1. RuO2 [Pa-3]: revTPSS (remark: doubtful: it includes the strain energy of another functional's geometry) formation energy -0.93 eV/atom; vs experiment: RuO2 (P42/mnm): formation enthalpy -72.8 kcal/mol (298 K)
2. MgY3Al2 [P4/mmm]: PET-OMat-S (machine-learned potential) formation energy -0.33 eV/atom
3. Zn2Ru3Cr [P4/mmm, #123]: MACE-MPA-0 (machine-learned potential) formation energy 0.06 eV/atom
4. InCuPd3 [C2/c, #15]: MACE-MPA-0 (machine-learned potential) formation energy -0.35 eV/atom
5. In2Au2Sb [P-3m1, #164]: PET-MAD-S 1.6 (machine-learned potential) formation energy -0.14 eV/atom
6. Pd2NiPtSi2 [P21/m], 4 + 4 superlattice: r²SCAN formation energy -0.65 eV/atom
7. Ni3CoSe2S2 [P-42m, #111], (2,2) superlattice: PBEsol formation energy -0.35 eV/atom
8. Ca4Ba2SeTe5 [C2/m, #12]: r²SCAN formation energy -1.99 eV/atom
9. AuCdTi2 [P4mm, #99], (1,1) superlattice: rMS-RPBEl (remark: doubtful: it includes the strain energy of another functional's geometry) formation energy -0.29 eV/atom
10. yttrium diselenide (YSe2) [Immm, #71]: revTPSS formation energy -1.69 eV/atom
11. Ba2CPNI2 [Cm, #8]: r²SCAN formation energy -1.36 eV/atom
12. PtRuV2 [Pmmm, #47], (1,1) superlattice: LAK formation energy -0.40 eV/atom
13. ordered TaMo1.5W1.5 [Pmmm, #47], (1,1) superlattice: PBEsol formation energy -0.11 eV/atom
14. NiCr2B2 [Immm, #71]: r2SCAN-L (remark: doubtful: it includes the strain energy of another functional's geometry) formation energy -0.31 eV/atom
15. Mo2FeCoIr4 [Pmmm], 1 + 1 superlattice: optPBE-vdW formation energy -0.19 eV/atom
16. Ru3Nb2Ge2 [R3m, #160]: PBEsol formation energy -0.41 eV/atom
17. strontium superoxide (SrO4) [P2/m, #10]: LDA (remark: doubtful: it includes the strain energy of another functional's geometry) formation energy -1.40 eV/atom
18. Cs2PdBiSb [Amm2], 1 + 1 superlattice: SG4 formation energy -0.40 eV/atom
19. Pt2Mo-type VNi2 [Immm]: RPA@r2SCAN formation energy -0.22 eV/atom
20. titanium mononitride (TiN) [P-62m, #189]: SevenNet-l3i5 (machine-learned potential) formation energy -1.42 eV/atom; vs experiment: TiN (cubic, Fm-3m): formation enthalpy -338 kJ/mol (298 K)
21. rock-salt silver(I) bromide: PET-OMat-S+D3(BJ) (machine-learned potential) formation energy -0.49 eV/atom; vs experiment: formation enthalpy -100.4 kJ/mol (bromargyrite, 298 K)
22. NbK2Cl2Br4 [C2/m, #12]: PBEsol formation energy -1.49 eV/atom
23. CaMgSn2O6 [Amm2], 1 + 1 superlattice: r²SCAN formation energy -2.30 eV/atom
24. Rh2Cu3Ni3 [Pmmm], 1 + 1 superlattice: PBEsol formation energy 0.08 eV/atom